{"formula": "α-cristobalite SiO2(101) with 4.9 single silanols per nm²", "case": "reaction O-Fe(C5H5)* + NH3 → O-Fe(NH2)* + CpH (co-reactant's ligand exchange; following O-H* + FeCp2 → O-Fe(C5H5)* + CpH; the grafted Fe is bonded to one O and one OH of the surface), 1.63 nm² cell", "xc": "transition-state theory on HSE06-D3(BJ)//r2SCAN+rVV10", "remark": "r2SCAN+rVV10 missed its lab check on barriers; a lower path may exist; the products lie above the transition state", "log₁₀ of the first-order rate constant for reaction from the adsorbed state, in s⁻¹, at 400 °C": 1.8}
{"formula": "β-Si3N4(0001) with 6.0 NH2 and 6.0 NH per nm²", "case": "etch step (*N)2(*NH)SiCl + HF(g) → (*N)2SiClF···*NH2 (HF adding across the Si-N back bond (to *NH)), 1.50 nm² cell", "xc": "transition-state theory on RPBE//r2SCAN+rVV10", "remark": "r2SCAN+rVV10 missed its lab check on barriers; a higher saddle may lie on the way", "base-10 logarithm of the first-order rate constant in s⁻¹ for reaction of the adsorbed reactant at 25 °C": -19.8, "base-10 logarithm of the first-order rate constant in s⁻¹ for reaction of the adsorbed reactant at 250 °C": -6.0, "base-10 logarithm of the first-order rate constant in s⁻¹ for reaction of the adsorbed reactant at 600 °C": 1.4}
{"formula": "otherwise clean GaAs(110) under +1.5% in-plane strain", "case": "reaction H* + H* → H2(g) (recombinative desorption) at two bonded surface atoms (Ga-H and As-H), surface cell area 1.39 nm²", "xc": "transition-state theory on r2SCAN+rVV10", "remark": "this method missed its lab check on barriers; a higher saddle may lie on the way", "base-10 logarithm of the barrier-crossing rate constant in s⁻¹ at 400 °C": 3.2, "base-10 logarithm of the barrier-crossing rate constant in s⁻¹ at 550 °C": 5.0, "base-10 logarithm of the barrier-crossing rate constant in s⁻¹ at 700 °C": 6.3}
{"formula": "Ge(100)-(2×1) with each dimer carrying OH on one atom and H on the other, OH always on the same side of the row", "case": "reaction O-H* + SiH2Cl2 → O-SiH2Cl* + HCl (first ligand exchange), surface cell area 1.28 nm²", "xc": "transition-state theory on ωB97M-V//r2SCAN+rVV10 with a CCSD(T) cluster correction", "remark": "r2SCAN+rVV10 missed its lab check on barriers", "log₁₀ of the first-order rate constant for reaction from the adsorbed state, in s⁻¹, at 300 °C": 11.0, "log₁₀ of the first-order rate constant for reaction from the adsorbed state, in s⁻¹, at 400 °C": 11.3}
{"formula": "clean GaN(0001)-2×2 with Ga adatoms", "case": "reaction B(C2H5)3(g) → B(C2H5)2* + C2H5* (dissociative adsorption; B(C2H5)2 goes to the Ga adatom and C2H5 to the Ga rest atom) at an adatom and the nearest rest atom (bare Ga and bare Ga), 1.05 nm² cell", "xc": "transition-state theory on HSE06-D3(BJ)//r2SCAN+rVV10", "remark": "r2SCAN+rVV10 missed its lab check on barriers", "log₁₀ of the first-order rate constant for reaction from the adsorbed state, in s⁻¹, at 700 °C": 9.6, "log₁₀ of the first-order rate constant for reaction from the adsorbed state, in s⁻¹, at 900 °C": 10.3, "log₁₀ of the first-order rate constant for reaction from the adsorbed state, in s⁻¹, at 1100 °C": 10.7}
{"formula": "(NH2 + H)/AlN(10-10) at a coverage of one NH2 on each surface Al and one H on each surface N", "case": "reaction N-H* + ZrCl4 → N-ZrCl3* + HCl (first ligand exchange), 0.93 nm² surface cell", "xc": "transition-state theory on RPBE//r2SCAN+rVV10", "remark": "r2SCAN+rVV10 missed its lab check on barriers; other bonds change too; the products lie above the transition state; this method's largest rise lies between other states", "log10(k/s⁻¹) for barrier crossing from an intermediate at 100 °C": 7.2, "log10(k/s⁻¹) for barrier crossing from an intermediate at 200 °C": 8.3, "log10(k/s⁻¹) for barrier crossing from an intermediate at 300 °C": 9.0, "log10(k/s⁻¹) for barrier crossing from an intermediate at 400 °C": 9.5}
{"formula": "InAs (110) surface, otherwise clean", "case": "reaction CH3* + H* → CH4(g) (recombinative desorption) at two bonded surface atoms (In-CH3 and As-H), surface cell area 1.57 nm²", "xc": "transition-state theory on ωB97M-V//r2SCAN+rVV10", "remark": "r2SCAN+rVV10 missed its lab check on barriers", "base-10 logarithm of the barrier-crossing rate constant in s⁻¹ at 400 °C": -0.2, "base-10 logarithm of the barrier-crossing rate constant in s⁻¹ at 550 °C": 2.2, "base-10 logarithm of the barrier-crossing rate constant in s⁻¹ at 700 °C": 3.9}
{"formula": "H:Si(100)-2×1 with both atoms of every dimer singly terminated", "case": "reaction Si-H* + BEt3 → Si-BEt2* + C2H6 (ligand exchange on a hydrogen-ended surface), 1.18 nm² surface cell", "xc": "transition-state theory on HSE06-D3(BJ)//r2SCAN+rVV10", "remark": "not checked against measurements", "log10 of the first-order rate constant in s⁻¹ for barrier crossing from the adsorbed state at 100 °C": 0.1, "log10 of the first-order rate constant in s⁻¹ for barrier crossing from the adsorbed state at 200 °C": 2.7, "log10 of the first-order rate constant in s⁻¹ for barrier crossing from the adsorbed state at 300 °C": 4.4, "log10 of the first-order rate constant in s⁻¹ for barrier crossing from the adsorbed state at 400 °C": 5.6}
{"formula": "hydroxylated α-Al2O3(0001), with 15.3 bridging OH per nm²", "case": "reaction O-H* + GeF4 → O-GeF3* + HF (first ligand exchange), 1.37 nm² surface cell", "xc": "transition-state theory on RPBE//r2SCAN+rVV10", "remark": "r2SCAN+rVV10 missed its lab check on barriers; the products lie above the transition state", "log10(k/s⁻¹) for barrier crossing from an intermediate at 100 °C": 9.1, "log10(k/s⁻¹) for barrier crossing from an intermediate at 200 °C": 10.0, "log10(k/s⁻¹) for barrier crossing from an intermediate at 300 °C": 10.5}
{"formula": "Ni(111) with 1.2 F/nm² on the terrace", "case": "etch step *Ni + *F → NiF(g) (the Ni is an adatom, and takes F from the terrace), surface unit cell of 0.83 nm²", "xc": "transition-state theory on r2SCAN+rVV10", "remark": "not checked against measurements; a higher saddle may lie on the way; the products lie above the transition state", "log10 of the first-order rate constant k (s⁻¹) for crossing the barrier at 25 °C": 9.1, "log10 of the first-order rate constant k (s⁻¹) for crossing the barrier at 250 °C": 10.7, "log10 of the first-order rate constant k (s⁻¹) for crossing the barrier at 600 °C": 11.6}
{"formula": "α-AlF3 (01-12) surface with one additional AlF3 unit on it", "case": "ligand transfer F* + TiCl4 → Cl* + TiFCl3, which hands Cl to the added Al atom (originally bonded to 5 F; already with 2 Cl in place of as many F), surface unit cell of 1.92 nm²", "xc": "transition-state theory on HSE06-D3(BJ)//r2SCAN+rVV10", "remark": "r2SCAN+rVV10 missed its lab check on barriers; a higher saddle may lie on the way; a lower path may exist; other bonds change too; the barrier may be largely the molecule's release from another site; the products lie above the transition state", "log10 of the first-order rate constant in s⁻¹ for reaction of the adsorbed reactant at 150 °C": 3.8, "log10 of the first-order rate constant in s⁻¹ for reaction of the adsorbed reactant at 250 °C": 5.6, "log10 of the first-order rate constant in s⁻¹ for reaction of the adsorbed reactant at 350 °C": 6.8}
{"formula": "hydroxylated monoclinic HfO2(-111), with 2.3 terminal OH and 2.3 bridging OH per nm²", "case": "reaction O-H* + Cu(hfac)(vtms) → O-Cu(vtms)* + Hhfac (first ligand exchange; vtms = vinyltrimethylsilane), 1.31 nm² cell", "xc": "transition-state theory on ωB97M-V//r2SCAN+rVV10", "remark": "r2SCAN+rVV10 missed its lab check on barriers; a higher saddle may lie on the way; a lower path may exist; other bonds change too; the products lie above the transition state", "log₁₀ of the first-order rate constant for reaction from the adsorbed state, in s⁻¹, at 100 °C": -12.8, "log₁₀ of the first-order rate constant for reaction from the adsorbed state, in s⁻¹, at 200 °C": -7.2, "log₁₀ of the first-order rate constant for reaction from the adsorbed state, in s⁻¹, at 300 °C": -3.6, "log₁₀ of the first-order rate constant for reaction from the adsorbed state, in s⁻¹, at 400 °C": -1.0}
{"formula": "otherwise clean pseudomorphic Si0.5Ge0.5(001)-2×1 on Si (−2.0% in-plane strain)", "case": "reaction BCl* → B* + Cl* (decomposition of an adsorbed fragment; the group's Cl moves to a surface Si atom that is two bonds from its site) bridging the two atoms of one dimer (Si and Si), surface cell area 2.36 nm²", "xc": "transition-state theory on r2SCAN+rVV10", "remark": "this method missed its lab check on barriers; may be too high, as neighbouring dimers tilt alike at a saddle; one random arrangement of the alloy", "base-10 logarithm of the barrier-crossing rate constant in s⁻¹ at 400 °C": 4.5, "base-10 logarithm of the barrier-crossing rate constant in s⁻¹ at 600 °C": 6.3, "base-10 logarithm of the barrier-crossing rate constant in s⁻¹ at 800 °C": 7.5, "base-10 logarithm of the barrier-crossing rate constant in s⁻¹ at 1000 °C": 8.3}
{"formula": "Ge(110) surface covered with adsorbed hydrogen", "case": "reaction H* + H* → H2(g) (recombinative desorption) at two top atoms that face each other across a trough (Ge-H and Sn-H), surface cell area 1.36 nm²", "xc": "transition-state theory on r2SCAN+rVV10", "remark": "this method missed its lab check on barriers", "base-10 logarithm of the barrier-crossing rate constant in s⁻¹ at 300 °C": 2.3, "base-10 logarithm of the barrier-crossing rate constant in s⁻¹ at 400 °C": 4.1, "base-10 logarithm of the barrier-crossing rate constant in s⁻¹ at 500 °C": 5.5}
{"formula": "bare silver (111) facet", "case": "etch step CCl4(g) → CCl3 (on 1 Ag) + Cl (on 3 Ag) (CCl4 breaking its C-Cl bond), surface unit cell of 1.15 nm²", "xc": "transition-state theory on r2SCAN+rVV10", "remark": "not checked against measurements", "log10 of the first-order rate constant in s⁻¹ for reaction of the adsorbed reactant at 25 °C": 10.2, "log10 of the first-order rate constant in s⁻¹ for reaction of the adsorbed reactant at 250 °C": 11.4, "log10 of the first-order rate constant in s⁻¹ for reaction of the adsorbed reactant at 600 °C": 12.1}
{"formula": "Ru(0001) with 1.0 I/nm² on the terrace", "case": "etch step *RuI + *I → RuI2(g) (the Ru is an adatom, and takes I from the terrace), surface unit cell of 1.01 nm²", "xc": "transition-state theory on r2SCAN+rVV10", "remark": "not checked against measurements; the initial surface has a lower form; the products lie above the transition state", "log10 of the first-order rate constant k (s⁻¹) for crossing the barrier at 25 °C": 10.2, "log10 of the first-order rate constant k (s⁻¹) for crossing the barrier at 250 °C": 11.2, "log10 of the first-order rate constant k (s⁻¹) for crossing the barrier at 600 °C": 11.7}
{"formula": "2×1-reconstructed diamond(001) surface, otherwise fully H-terminated", "case": "reaction BH2* → BH* + H* (decomposition of an adsorbed fragment; the group's H moves to a surface C atom that is bonded to its site) at the two atoms of one dimer (C-BH2 and bare C), surface cell area 1.01 nm²", "xc": "transition-state theory on r2SCAN+rVV10", "remark": "this method missed its lab check on barriers; the surface rearranged as it relaxed", "base-10 logarithm of the barrier-crossing rate constant in s⁻¹ at 700 °C": 7.5, "base-10 logarithm of the barrier-crossing rate constant in s⁻¹ at 900 °C": 8.5, "base-10 logarithm of the barrier-crossing rate constant in s⁻¹ at 1100 °C": 9.2}
{"formula": "InP(110) surface without adsorbates", "case": "reaction H2S → SH* + H* (dissociative adsorption), surface cell area 1.47 nm²", "xc": "transition-state theory on ωB97M-V//r2SCAN+rVV10", "remark": "r2SCAN+rVV10 missed its lab check on barriers", "log₁₀ of the first-order rate constant for reaction from the adsorbed state, in s⁻¹, at 300 °C": 4.1, "log₁₀ of the first-order rate constant for reaction from the adsorbed state, in s⁻¹, at 400 °C": 5.5}